DFT results

DFT-r2SCAN gives Fe2GaGe (Fm-3m) a density of states N(E) averaged over approximately E$_F$ ± 0.4 eV of 0.985 states/eV per atom, a spin polarization near the Fermi level of -58.96 % and a max. atomic spin moment m$_s$ of 1.845 Bohr magnetons. DFT-r2SCAN predicts that intermetallic SrMg$_2$Au (Cmcm, #63) has a density of states N(E) averaged over approximately E$_F$ ± 0.4 eV of 0.510 states/eV per atom. DFT-r2SCAN predicts that MnP-type NiSi (Pnma, #62) has a density of states N(E) averaged over approximately E$_F$ ± 0.4 eV of 0.265 states/eV per atom. SevenNet-0 (machine-learned potential) gives BaSrNi2Sn2 (Cm) (1 + 1 superlattice) a V/N of 26.8 A^3/atom.